Computed values

| Formula | Space group | Method | Remark | Energy difference ΔE with respect to the trigonal prismatic 2H phase [meV/atom] |
|---|---|---|---|---|
| 3R-tungsten disulphide | - | GGA-PBE | doubtful: it includes the strain energy of another functional's geometry | 1.27 |
| ReTe2 | Pa-3 | PET-OMat-S (machine-learned potential) | doubtful: it includes the strain energy of another functional's geometry | 75.75 |
| 1T-tantalum(IV) sulfide | - | LDA (VWN) | doubtful: it includes the strain energy of another functional's geometry | 21.89 |